First-principles data

| crystal | symmetry | case | method | remark | isotropic ⁹¹Zr hyperfine coupling a [MHz] |
|---|---|---|---|---|---|
| monoclinic ZrO2 | P21/c | Y on Zr's site, charge 0, spin 1/2, about C1 symmetry, nucleus: Zr with 7 O at 2.06 to 2.19 Å, 2.19 Å from the atom with the most spin | PBEsol on HSE06 geometries | a lower, rearranged state exists; the isotropic part is numerically unsure by about 3 MHz; the isotropic part lacks core polarization | 6.72 |
| zirconium silicate (ZrSiO4) | #141 | La-vacancy pair (La_Zr–V_O), charge +2, spin 1/2, about C1 symmetry, nucleus: Zr with 8 O at 2.05 to 2.31 Å, 2.12 Å from the atom with the most spin | PBEsol on HSE06 geometries | the defect's images may have set the spin's place; the isotropic part is numerically unsure by about 3 MHz; the isotropic part lacks core polarization | 7.69 |
| monoclinic hafnia | - | In-Zr pair (In_Hf–Zr_Hf), charge 0, spin 1/2, about C1 symmetry, nucleus: Zr with 7 O at 2.02 to 2.27 Å, part of the defect, 3.87 Å from the atom with the most spin | PBEsol on HSE06 geometries | the isotropic part is numerically unsure by about 3 MHz; the isotropic part lacks core polarization | 0.46 |
| HfZrO4 | Pc | Rh on Hf's site, polar orthorhombic phase, Hf and Zr in alternate (001) planes, charge 0, spin 1/2, about C1 symmetry, nucleus: Zr with 7 O at 2.06 to 2.29 Å, 3.62 Å from the atom with the most spin | DD-PBE0 on HSE06 geometries | hardly checked against measurements for such a metal; the isotropic part is numerically unsure by about 3 MHz; the isotropic part lacks core polarization | -12.9 |